DFT results

Q: What does r2SCAN+rVV10 give for the reaction Mo(CO)6 → Mo(CO)5* + CO* at a full inhibitor layer of iodoethane (bound by EtI → C2H4* + I* + ½ H2; 2.7 per nm²) on bare W(110) (1.48 nm² cell) (remark: not checked against measurements; the inhibitors move aside, over an unknown barrier)?
A: The energy of the adsorbed products relative to the separated reactants is -1.21 eV.

Q: What does LDA on r2SCAN+rVV10 geometries give for a slab model of the cubic ZrO2 (111) surface (Fm-3m, free-standing, 5 cation layers) (at -1.5% biaxial strain, bare, held to its symmetry) (remark: not checked against measurements)?
A: The ΔE_bulk of the parent crystal at the same strain vs. the strain-free m-phase (P21/c) is 90.5 meV per cation.

Q: What does r2SCAN+rVV10 give for germanium (100) surface, initially bare with p(2×2) buckled dimers, with 6.3 × 10¹⁴ Cl atoms/cm² adsorbed (1.28 nm² cell) (remark: from a provisional projection)?
A: The ICOHP(Cl-Ge), mean for added Cl bonded to 1 Ge is -6.59 eV and the mean chlorine–germanium bond order (ICOBI) for added chlorine bound to 1 Ge is 0.92.

Q: What does rev-vdW-DF2 give for substitutional C at the Si site 2.5 Å below the Ni/Si-terminated NiSi(111) surface (axes b < a < c) (remark: metastable, as a structure with a displaced host atom lies lower)?
A: The C z-coordinate relative to the top atoms of the clean slab (positive towards vacuum) is -2.68 Å, the C displacement from the ideal lattice site is 0.33 Å, the C–Ni NN distance is 1.90 Å, the C Bader charge is -0.71 e and the maximum atomic displacement d_max in the host is 0.56 Å.

Task: estimate the r2SCAN+rVV10 result for Mg-Si co-doped wurtzite AlN with 16.7% Mg and 16.7% Si on the cation sites ((0001) film at -3% biaxial strain, one quasi-random Al32Mg8Si8N48 cell, single domain) (remark: not checked against measurements).
Answer: elastic stiffness C11 432 GPa, elastic stiffness C12 178 GPa, elastic stiffness C13 110 GPa, elastic stiffness C33 429 GPa and elastic stiffness C44 100 GPa

Q: What does transition-state theory on rev-vdW-DF2//r2SCAN+rVV10 give for the reaction O-H* + RuO4 → O-RuO3(OH)* at a full inhibitor layer of (dimethylamino)trimethylsilane (bound by SiMe3(NMe2) + H* → SiC3H9* + C2H7N; 2.8 per nm²), less one molecule per cell, on OH-terminated amorphous SiO2 (4.1 OH nm⁻²) (1.45 nm² cell, gas at 10 Pa) (remark: not checked against measurements; one patch of a glass that a learned potential made; the slab has a lower form; with estimated vibrations)?
A: The log10(k/s⁻¹) from the adsorbed state at 250 °C is -1.4.

Q: What does HSE06 on r2SCAN geometries give for an In atom (bonded to 6 O; 3.73 Å from the defect) at an O vacancy holding one H (charge -1; as H on metal; the missing O was bonded to 2 In and 2 Ga; nearest metals Ga at 2.0 Å, In at 2.2 Å, In at 2.4 Å, Ga at 2.5 Å and Ga at 3.3 Å) in amorphous In-Ga oxide (In:Ga = 3:1) (remark: such values missed their lab check, which had only other elements; a learned potential made the glass; it may ionize in a larger cell; metals trap two of the electrons, and in HSE06 such forms are almost never as stable as charge +1; includes a lasting rearrangement of the glass)?
A: The ¹¹⁵In NMR quadrupolar coupling parameter C_Q is -103 MHz.

Task: estimate the ωB97X-D3(BJ) result for the reactant complex (RC) for the insertion reaction SiH2I2 + SiH2 → SiH2ISiH2I in the gas phase (singlet).
Answer: S_rel (298 K, 1 bar, separated reactants as zero) -156.8 J/(mol K), H-Si distance (shortest additional bond between the two reactants) 1.54 Å, H-Si Mayer bond order (shortest additional bond between the two reactants) 0.68, H-Si distance (longest additional bond between the two reactants) 1.96 Å, H-Si Mayer bond order (longest additional bond between the two reactants) 0.23 and sum of Hirshfeld charges on the atoms of the first reactant -0.07 e

Q: What does transition-state theory on rev-vdW-DF2//r2SCAN+rVV10 give for PCl3 adsorbed on OH-terminated amorphous Al2O3 (7.2 OH nm⁻²) (1.11 nm² cell) (remark: not checked against measurements; includes a surface proton's move; one patch of a glass that a learned potential made; the slab has a lower form)?
A: The activation energy for molecular desorption from the Arrhenius equation at 250 °C is 0.55 eV, the base-10 logarithm of the rate constant for desorption of the intact molecule in s⁻¹ at 150 °C is 10.3, the base-10 logarithm of the rate constant for desorption of the intact molecule in s⁻¹ at 250 °C is 11.6, the base-10 logarithm of the rate constant for desorption of the intact molecule in s⁻¹ at 350 °C is 12.4 and the base-10 logarithm of the rate constant for desorption of the intact molecule in s⁻¹ at 450 °C is 13.0.

Q: What does r2SCAN give for a Ga atom (bonded to 4 O at 1.82 to 1.91 Å) in low-density amorphous InGaZnO4 (4.75 g/cm³) (defect-free, quenched sample 6) (remark: such values missed their lab check; a learned potential made the glass)?
A: The ⁷¹Ga C_Q is 16.8 MHz and the EFG tensor asymmetry is 0.42.

Q: What does rev-vdW-DF2//r2SCAN+rVV10 give for the reaction Ni* + BBr3(g) → [1 B in Ni's place, with 1 Br adsorbed]* + NiBr2(g) at a top Ni atom (originally bonded to 5 O) on bare NiO(100) (1.38 nm² cell) (remark: not checked against measurements)?
A: The reaction energy for the conversion step is -1.22 eV.

Task: estimate the HSE06 (relaxed in HSE06) + transition-state theory with r2SCAN prefactors result for oxygen vacancy in amorphous In–Ga–Zn–O (In:Ga:Zn = 1:3:6) (154-atom sample no. 6) (remark: a learned potential made the glass; not checked against measurements; corrected for the glass's own relaxation).
Answer: log10 of the defect diffusion coefficient in cm²/s at 100 °C, with the Fermi level at the CBM and trapping at charge 0 -22.3, log10 of the defect diffusion coefficient in cm²/s at 200 °C, with the Fermi level at the CBM and trapping at charge 0 -18.2, log10 of the defect diffusion coefficient in cm²/s at 300 °C, with the Fermi level at the CBM and trapping at charge 0 -15.6 and log10 of the defect diffusion coefficient in cm²/s at 400 °C, with the Fermi level at the CBM and trapping at charge 0 -13.7

Q: What does PBEsol on HSE06 geometries give for a Co-for-Hf substitution (CoHf) in m-hafnium oxide (charge -2, spin 3/2, about C1 symmetry, nucleus: Co with 6 O at 2.06 to 2.29 Å, part of the defect and with the most spin)?
A: The N↑ − N↓ in the atom's Voronoi cell is 2.604 electrons.

Task: estimate the HSE06-D3(BJ)//r2SCAN+rVV10 result for the reaction C2H3O2* + H2 → AcOH + H* at a full inhibitor layer of acetic acid (bound by AcOH + OH* → C2H3O2* + H2O; 5.6 per nm²) on Cu2O(100) with 5.6 bridging OH per nm² (a model of copper's native oxide) (1.43 nm² cell) (remark: r2SCAN+rVV10 missed its lab check on layers' densities and losses; the gaseous product is hardly bound there; the reference surface relaxed to a lower form).
Answer: energy of the adsorbed products relative to the separated reactants 0.42 eV

Q: What does r2SCAN on HSE06 geometries give for the complex formed by a N-for-O substitution and a N-for-O substitution (NO–NO) in wurtzite zinc oxide in P63mc (charge +1, spin 1/2, about C1 symmetry, nucleus: O with 4 Zn at 1.92 to 1.98 Å, 3.82 Å from the atom with the most spin) (remark: this charge is never the stable one; in a test radical the isotropic part was over 25% off the all-electron value)?
A: The a_iso(¹⁷O) is -19.5 MHz and the ¹⁷O anisotropic HFCC A_aniso (A∥ = A_iso + 2A_aniso) is -2.82 MHz.

Task: estimate the LAK on r2SCAN geometries result for an O atom (bonded to 4 Zn; 3.02 Å from the defect) at interstitial H (charge -1; as a hydroxyl; nearest metals Zn at 2.3 Å, Zn at 2.3 Å, Zn at 2.6 Å, Zn at 2.7 Å and Zn at 2.9 Å) in a-In-Zn-O (cation ratio In:Zn = 1:5) (remark: such values missed their lab check; a learned potential made the glass; it may ionize in a larger cell; metals trap two of the electrons, and in HSE06 such forms are almost never as stable as charge +1).
Answer: ¹⁷O quadrupole coupling C_Q (eQV_zz/h) 1.51 MHz

Q: What does DD-PBE0 on r2SCAN+rVV10 geometries give for CaHfO3 perovskite ((110) film at +2% biaxial strain, space group Pnma) (remark: not checked against measurements)?
A: The calculated bandgap energy is 6.73 eV.

Q: What does rev-vdW-DF2//r2SCAN+rVV10 give for MoO2Cl2 adsorbed on a full inhibitor layer of trimethylamine (bound by NMe3 → C3H8N* + ½ H2; 3.3 per nm²) on bare Mo(110) slab (1.54 nm² cell) (remark: not checked against measurements)?
A: The ΔE_ads for the molecularly adsorbed state (negative = stable) is -4.26 eV.

Task: estimate the r2SCAN result for a Ga atom (bonded to 4 O; 2.70 Å from the defect) at interstitial H (charge +1; as a hydroxyl; nearest metals Ga at 2.4 Å, Ga at 2.7 Å, In at 2.8 Å, Ga at 3.1 Å and Ga at 3.4 Å) in amorphous In-Ga-Zn oxide (In:Ga:Zn = 3:2:1) (remark: such values missed their lab check; a learned potential made the glass).
Answer: ⁷¹Ga C_Q -14.8 MHz and EFG tensor asymmetry 0.68

Q: What does a collision-limit estimate on r2SCAN-D4//PBE0-D3(BJ) give for the gas-phase reaction GeH2(NHMe2) → GeH2 + HNMe2 (remark: not checked against measurements)?
A: The log10(k∞,max/s⁻¹) at 200 °C is 3.5, the log10(k∞,max/s⁻¹) at 300 °C is 5.9 and the log10(k∞,max/s⁻¹) at 400 °C is 7.6.

Q: What does r2SCAN give for a Ti atom (bonded to 4 N at 2.02 to 2.15 Å and 2 O at 2.03 to 2.22 Å; 2.2 Å from the defect's centre; in the electrode's outer plane) at an N vacancy (in the electrode's outer plane) in a stack of TiN(001)/a-Al2O3/TiN(001) MIM structure with 5.2 added oxygen atoms per nm² (remark: one small model of the interface; the stack has a lower, rebuilt form; includes a wider rearrangement of the stack; atoms move off their sites)?
A: The Bader partial charge q of titanium (ground state) is 2.03 e.

Task: estimate the r2SCAN with semicore states result for an O atom (bonded to 2 Ga and 1 Zn at 1.90 to 1.96 Å) in amorphous In-Ga-Zn-O (In:Ga:Zn = 1:2:1) (defect-free, quenched sample 1) (remark: such values missed their lab check; a learned potential made the glass).
Answer: ¹⁷O quadrupole coupling C_Q (eQV_zz/h) -5.32 MHz

Q: What does RPBE on rescaled r2SCAN geometries give for the N interstitial (N_i) in titanium monosilicide in Pnma (under 1 bar of N2, if no compound forms) (remark: not checked against measurements)?
A: The base-10 logarithm of the solid solubility of nitrogen at 100 °C in atoms per matrix atom is -16.5, the base-10 logarithm of the solid solubility of nitrogen at 400 °C in atoms per matrix atom is -11.1 and the base-10 logarithm of the solid solubility of nitrogen at 800 °C in atoms per matrix atom is -8.5.

Task: estimate the PBEsol on HSE06 geometries result for a C dangling bond (backed by three Si) with added F (charge 0; 0.2 Å into the 4H-SiC from the interface; nearest its centre are C at 0.7 Å, F at 0.7 Å and Si at 2.1 Å) in a stack of SiO2/4H-SiC(11-20) stack (remark: atoms' shifts narrowly missed their lab check; one small model of the interface).
Answer: defect-induced initial-state C 1s core-level shift for one atom 0.7 Å from the defect center 1.81 eV, defect-induced initial-state Si 2p core-level shift for one atom 2.1 Å from the defect center 0.00 eV, defect-induced initial-state Si 2p core-level shift for one atom 2.2 Å from the defect center -0.02 eV, defect-induced initial-state Si 2p core-level shift for one atom 2.3 Å from the defect center 0.05 eV, defect-induced initial-state O 1s core-level shift for one atom 2.6 Å from the defect center 0.01 eV and defect-induced initial-state O 1s core-level shift for one atom 2.8 Å from the defect center -0.22 eV

Q: What does r2SCAN-D4/SMD//B3LYP-D4 give for the aqueous cleavage of the Si-O bond of SiF2-O in the ring SiF2O(SiH2O)3 (a cluster model of SiO2) by HF (3 further explicit waters, etchant at 1 mol/L, associative path) (remark: this method missed its lab check; in ωB97M-V/SMD it lies below a neighboring minimum, so is no barrier from that side)?
A: The Gibbs free energy of TS3 (H transfer) relative to the separated reactants at 25 °C is 22.1 kJ mol⁻¹.

Q: What does r2SCAN+rVV10 give for wurtzite Al0.83Sc0.17N containing 12.5 at.% yttrium relative to total cations (stress-free, one quasi-random Al34Sc8Y6N48 cell)?
A: The ε11^S (static, ⊥ c) is 9.60 and the κ33 (static, fixed strain) is 12.80.

Q: What does rev-vdW-DF2 give for a single In adatom on monolayer MoS2 (unreacted with the surface) (remark: the same calculation in r2SCAN+rVV10 missed its lab check)?
A: The adatom binding energy Eb, free-atom reference (positive = bound) is 1.29 eV.

Task: estimate the DD-PBE0 result for N_O in a-Ga2O3 (mean over sites) (remark: a learned potential made the glass; not checked against measurements, and a related check on crystals missed; a single hole may be bound too weakly).
Answer: donor ionization energy (+/0) 2.20 eV, (0/-) thermodynamic transition level below the conduction band edge 2.05 eV, (+/0) thermodynamic transition level above the valence band edge 2.65 eV and acceptor ionization energy (0/-) 2.81 eV

Task: estimate the r2SCAN result for a Zn atom (bonded to 4 O; 3.63 Å from the defect) at an O vacancy (charge +2; the missing O was bonded to 2 In and 2 Zn; nearest metals In at 1.6 Å, Zn at 2.8 Å, In at 2.8 Å, Zn at 3.2 Å and Zn at 3.2 Å) in amorphous In-Zn oxide (In:Zn = 1:3) (remark: not checked against measurements; a learned potential made the glass; includes a lasting rearrangement of the glass; without the cell's charged background, about 0.2 eV higher per unit of positive charge; with the core hole its sign may differ).
Answer: initial-state chemical shift of the Zn 1s binding energy from its mean in the defect-free film 0.70 eV and change in the atom's initial-state Zn 1s binding energy on introducing the defect 0.27 eV

Task: estimate the r2SCAN result for an N dangling bond (backed by two Si and one Ga) near the interface of Si3N4 on the polar faces of GaN (1.1 Å into the amorphous Si3N4 from interface 1, the Ga face, (0001), of GaN against Si3N4) (remark: one site in one model; the same calculation in HSE06 missed its lab check).
Answer: Hubbard U of the defect level, U_eff, with q = 0 as the middle charge state 0.64 eV

Task: estimate the HSE06 result for hexagonal wurtzite Al0.67Sc0.33N with a cation-site Si fraction of 4.17% and an anion-site C fraction of 4.17% (stress-free, one quasi-random Al30Sc16Si2C2N46 cell) (remark: this method missed its lab check).
Answer: calculated bandgap energy (counting any defect levels) 3.36 eV

Task: estimate the ωB97X-D3(BJ) result for the product complex of the gas-phase silylation TaI5 + Si2H6 → Ta(SiH3)I4 + SiH3I (singlet).
Answer: Si-I internuclear distance for the bond formed in going from reactants to products 2.44 Å and silicon-iodine bond order from Mayer analysis for the bond that the reaction forms 1.06